second TS in the aqueous Al-P bond-breaking reaction between HBr and the AlCl2(H2O)-PH2 cluster model of AlP, 3 further explicit waters, etchant at 1 mol/L, its parts already together, a path on which the metal first binds the new group; at this point: Al-Br forms by B3LYP-D4/C-PCM => Al-P distance (bond to the leaving group) 2.502 Å, magnitude of the imaginary frequency 40 cm-1, Al-Br distance (forming bond) 3.255 Å, angle between the forming bond and the bond to the leaving group 74 degrees